Calculated properties

Formula & Space group & Case & Method & Result & measured \\
\hline
Sn4SiGe5 & Cm & - & r2SCAN+SOC & electronic density of states near the Fermi level (within about 0.2 eV) 0.017 states/eV per atom & - \\
ScZrCdZn & P4mm & - & r2SCAN & electronic density of states near the Fermi level (within about 0.2 eV) 0.766 states/eV per atom; mean Fermi speed 2.488 10⁵ m/s; direction-averaged Drude plasma frequency 3.017 eV; Drude ħω_p (ab-plane component) 3.085 eV; Drude plasma frequency for light polarized along c 2.874 eV; orientationally averaged ρλ figure of merit 18.29 10⁻¹⁶ Ω m² & - \\
W$_{4}$RhAl$_{5}$ & P4/m & on the lattice of Ru4RhAl5 & WC & electronic density of states near the Fermi level (within about 0.2 eV) 0.570 states/eV per atom & - \\
Ti$_{2}$AuB$_{2}$ & Cmmm & - & r2SCAN+SOC & electronic density of states near the Fermi level (within about 0.2 eV) 0.362 states/eV per atom & - \\
Ta$_{2}$Se$_{3}$ & P2$_{1}$/m & +1.2% biaxial strain in the (100) plane & r2SCAN & electronic density of states near the Fermi level (within about 0.2 eV) 0.407 states/eV per atom; total energy per atom referenced to zero strain 2.736 meV/atom; avg. in-plane stress (+ = tension) 1.718 GPa & - \\
CrRh & Pmma & at 4 GPa & LDA & electronic density of states near the Fermi level (within about 0.2 eV) 1.004 states/eV per atom; mean Fermi speed 3.510 10⁵ m/s & - \\
VRh & Cmmm & +4.5% biaxial strain in the (100) plane, other dimensions held & PBEsol & electronic density of states near the Fermi level (within about 0.2 eV) 0.854 states/eV per atom; mean Fermi speed 2.315 10⁵ m/s; total energy per atom referenced to zero strain 81.39 meV/atom; avg. in-plane stress (+ = tension) 19.77 GPa & - \\
face-centered cubic gold & - & +1.5% uniaxial strain along [111] & WC & electronic density of states near the Fermi level (within about 0.2 eV) 0.279 states/eV per atom; mean Fermi speed 13.73 10⁵ m/s; direction-averaged Drude plasma frequency 9.001 eV; Drude ħω_p (ab-plane component) 9.028 eV; Drude plasma frequency for light polarized along c 8.948 eV; orientationally averaged ρλ figure of merit 8.481 10⁻¹⁶ Ω m² & unstrained Au (Fm-3m): plasma energy = 9 eV (Drude, interband term separate), plasma energy = 8.6 eV (Drude fit to optical data), plasma energy = 9.03 eV \\
FeRhCoSi & F$\bar{4}$3m & - & r2SCAN+rVV10 & electronic density of states near the Fermi level (within about 0.2 eV) 0.657 states/eV per atom; mean Fermi speed 3.511 10⁵ m/s; degree of spin polarisation around E$_{F}$ -52.55 %; maximum atom-resolved spin moment 3.221 μ_B & - \\
BaGaSi & P$\bar{6}$m2 & - & HSE06 & electronic density of states near the Fermi level (within about 0.2 eV) 0.356 states/eV per atom; mean Fermi speed 6.060 10⁵ m/s & - \\
SrMg$_{2}$PtCd & I4mm & - & r2SCAN & electronic density of states near the Fermi level (within about 0.2 eV) 0.472 states/eV per atom; direction-averaged Drude plasma frequency 5.152 eV; Drude ħω_p (ab-plane component) 5.132 eV; Drude plasma frequency for light polarized along c 5.193 eV; orientationally averaged ρλ figure of merit 14.19 10⁻¹⁶ Ω m²; in-plane ρλ product 13.87 10⁻¹⁶ Ω m² & - \\
SrMg4Sc & F-43m & +1.6% uniaxial strain along [110] & r2SCAN+D3(BJ) & electronic density of states near the Fermi level (within about 0.2 eV) 0.733 states/eV per atom; total energy per atom referenced to zero strain 1.275 meV/atom; longitudinal stress in uniaxial tension (+) or compression (−) 0.941 GPa & - \\